{"compound": "AgSe", "space_group": "Cmcm", "method": "r2SCAN", "ΔE_f [eV/atom]": -0.07}
{"compound": "ZnSe2", "space_group": "P42/m", "method": "r²SCAN+rVV10", "ΔE_f [eV/atom]": -0.39}
{"compound": "TlHf4Te5", "space_group": "P-6m2", "method": "r²SCAN+rVV10", "ΔE_f [eV/atom]": -0.74}
{"compound": "NiRh2Bi6", "space_group": "Cm", "method": "r2SCAN", "ΔE_f [eV/atom]": -0.10}
{"compound": "KLa3B24", "space_group": "Im-3m", "method": "r2SCAN", "ΔE_f [eV/atom]": -0.54}
{"compound": "Zr3Re2Si3C", "space_group": "P63/mcm", "method": "r2SCAN", "ΔE_f [eV/atom]": -0.71}
{"compound": "K2FeGeSi2O9", "space_group": "P-1", "method": "r²SCAN+U", "ΔE_f [eV/atom]": -2.33}
{"compound": "Mg2HgAs2", "space_group": "Ibca", "method": "r2SCAN", "ΔE_f [eV/atom]": -0.44}
{"compound": "Sb2SiO5", "space_group": "P21", "method": "HSEsol", "ΔE_f [eV/atom]": -1.89}
{"compound": "RuOsSi4", "space_group": "Cm", "method": "r2SCAN", "ΔE_f [eV/atom]": -0.45}
{"compound": "Cu2SiO3", "space_group": "Cmc21", "method": "r2SCAN", "ΔE_f [eV/atom]": -1.63}
{"compound": "CaY6Nb6O18", "space_group": "R-3", "method": "r2SCAN", "ΔE_f [eV/atom]": -3.16}
{"compound": "Y3Al3Ti2O12", "space_group": "Ia-3d", "method": "r2SCAN", "ΔE_f [eV/atom]": -3.51}
{"compound": "Sr4SnSe2S3", "space_group": "R-3m", "method": "r2SCAN", "ΔE_f [eV/atom]": -2.01}
{"compound": "Mo2Au2CO2", "space_group": "R-3m", "method": "r2SCAN", "ΔE_f [eV/atom]": -0.89}
{"compound": "TiHg2", "space_group": "P63/mmc", "method": "r2SCAN", "ΔE_f [eV/atom]": 0.04}